Compound & Space group & Theory & E$_{form}$ [eV/atom] \\
\hline
CuPdAs & P4/nmm, no. 129 & PET-MAD-S 1.6 (machine-learned potential) & -0.2 \\